First-principles data

Formula, Symmetry, System, Functional, V/N [Å³ per atom]
C4H7BrINSe2, "Cc, monoclinic", -, HSE, 17.3
Au3AgIn3Sb2, "I-4m2, tetragonal", under biaxial strain of -1% in the (110) plane, GGA-PBEsol, 23.4
Fe6In2SnSb, "P-6m2, hexagonal", ferromagnetic order, GGA-PBEsol, 15.9
ordered GaSe0.5S0.5, "R3m, rhombohedral", R3m atomic arrangement with 50% mixed pairs, HSE06+D3, 23.7